{"compound": "alpha-Al2O3", "system": "Sc_Al defect, charge 0, atom: Al with 6 O at 1.86 to 1.97 Å, 3.7 Å from the defect", "method": "r2SCAN", "net Bader charge on Al in the ground state [e]": 2.51, "change in Al Bader charge relative to the perfect crystal [e]": 0.00}
{"compound": "wurtzite AlN", "system": "Cl_N defect, charge +2, atom: Al with 3 N at 1.82 to 1.83 Å and 1 Cl at 2.29 Å, 2.3 Å from the defect", "method": "r2SCAN", "net Bader charge on Al in the ground state [e]": 2.38, "change in Al Bader charge relative to the perfect crystal [e]": -0.02}